DFT results

r2SCAN+rVV10 gives one Sn atom on defect-free freestanding single-layer 1H-WS2 (at the saddle point for penetration through the sheet) a perpendicular distance from the mid-plane of the sheet of 1.12 Å, a Bader partial charge of tin of 0.92 e, a Hirshfeld spin moment of Sn of 0.00 Bohr magnetons, a N↑ − N↓ of 0 Bohr magnetons, a shortest Sn-S distance of 2.27 Å and a shortest Sn-W distance of 2.48 Å.
r2SCAN gives C at the Σ5(001) twist GB in fcc Cu (interstitial occupancy, solute areal density of 1.56×10¹⁴ cm⁻²) (remark: the solute changed the boundary's structure) a minimum C-Cu distance of 2.05 Å, a Bader charge on the carbon solute of -1.06 e and an increase in normal expansion over the pure, solute-free grain boundary of 0.06 Å.
HSE06 predicts that an O vacancy with added N near the interface of amorphous Al2O3 on amorphous InGaZnO4 (0.7 Å into the amorphous InGaZnO4 from interface 2) (remark: one site in one model) has a total spin magnetisation in charge state +1 of 0.00 Bohr magnetons, a length of the shortest bond formed by the N atom, with O, charge state +1 of 1.545 Å and an intrinsic atomic orbital charge, N atom, q = +1 of -0.60 e.
HSE06 predicts that interstitial C in BN (F-43m) (remark: a lower state may be missing; the host's gap may be too narrow; this method missed its lab check) has a charge-state transition level (-/2-) referenced to the VBM of 5.43 eV and a charge-state transition level (-/2-) under the CBM of 0.36 eV.
ωB97M-V without VV10//ωB97X-D3(BJ) gives gaseous Mo(CO)(NH3) (name: ammine(carbonyl)molybdenum) (remark: not checked against measurements) an orientationally averaged static electronic polarizability of 15.0 Å3.
B2GP-PLYP-D3(BJ)//ωB97X-D3(BJ) predicts that the gas-phase dissociative ionization e⁻ + AsCl2 → AsCl⁺ + Cl + 2 e⁻ (remark: not checked against measurements) has a thermochemical threshold at 0 K of 12.01 eV.
r2SCAN+rVV10//rev-vdW-DF2 predicts that the reaction Al(CH3CH(CH2)CH3)3* + Ta(CH3)3Cl2* → Al(CH3CH(CH2)CH3)3Cl* + Ta(CH3)3Cl* on Al-terminated Al3Ta(110) (remark: this method puts whole depositions too far uphill; an adsorbed state has a lower form, perhaps behind a barrier) has a ΔE of reaction with adsorbates at infinite separation of -1.93 eV.
r2SCAN predicts that As on O's site in HfSiO4 (I41/amd) has an As–O nearest-neighbour bond length for charge +5 of 1.71 Å, a magnitude of the As displacement from its lattice site for defect charge +5 of 1.39 Å, an As–O nearest-neighbour bond length for charge +3 of 1.86 Å, a magnitude of the As displacement from its lattice site for defect charge +3 of 1.15 Å, an As–O nearest-neighbour bond length for charge +2 of 1.89 Å and a magnitude of the As displacement from its lattice site for defect charge +2 of 0.93 Å.